With r2SCAN+rVV10, we obtain for the reaction O-Zr(NMe2)3* → O-Zr(NMe2)(NMeCH2)* + HNMe2 (hydrogen transfer between ligands; following O-H* + Zr(NMe2)4 → O-Zr(NMe2)3* + HNMe2; the grafted Zr is bonded to two O of the surface) on hydroxylated monoclinic ZrO2(-111) surface with a bridging OH density of 4.5 nm⁻² (1.33 nm² supercell) an interatomic distance of the newly created Zr-C bond in the reaction product of 2.26 Å.